DFT results

Pt2CoNiCu2Al4 [No. 8] by GGA-PBEsol => bulk modulus 157 GPa
Ba2CaWO6 [C2/m] by GGA-PBEsol => energy of formation -2.9 eV/atom
YAgSe2 [No. 12] by GGA-PBEsol => hole mass (harmonic mean over directions) 0.324 m_e, shear modulus (Hill average) 19.94 GPa, Young's modulus (Hill average) 52.45 GPa, highest zone-centre vibration of the computed cell 201.7 cm⁻¹, Poisson's ratio (Hill average) 0.315, longitudinal speed of sound in a polycrystal 3.530 km/s
Ge5C [I-4m2] by r²SCAN => density 5.508 g/cm³, mean distance to the nearest neighbour 2.270 Å, lattice constant a 3.748 Å, lattice constant c 16.10 Å, mean distance from the C site to its 4 nearest neighbours 2.154 Å
LiRuF6 [No. 149] by DD-PBE0 => largest spin moment on one atom 2.362 μB
ZrNbV2N4 [Pmm2] by r²SCAN => energy of formation -1.3 eV/atom
Ca2Cu2BiAs [No. 187] by GGA-PBEsol => volume 22 Å³/atom
Co3NiV2Si6 [No. 42] by LDA => density of states within about 0.4 eV of the Fermi level 0.361 states/eV per atom
SrScSb [No. 129] by GAM => density of states within about 0.2 eV of the Fermi level 1.182 states/eV per atom
In3Al2GaN6 [No. 12] by GGA-PBEsol (remark: doubtful) => mean electron mass 0.30 m_e
Mg3Pt2Au [P4/mmm] by HSE06 => volume 16 Å³/atom
MoCdInF6 [No. 149] by MS-PBEl => volume 19 Å³/atom